First-principles data

bare (110) face of In0.5Ga0.5As, surface As atom (bonded to H, 2 Ga and In; 0.6 Å below the adsorbate-free surface's top heavy atom) beside reacted HCl (split into Cl (on In) and H (on As)), surface coverage 0.69 nm⁻² / r²SCAN+rVV10 (remark: the alloy is an ordered stand-in; other products may be lower) / bond length As-H: 1.50 Å / shortest bond length As-Ga: 2.47 Å / longest bond length As-Ga: 2.51 Å / bond length As-In: 2.64 Å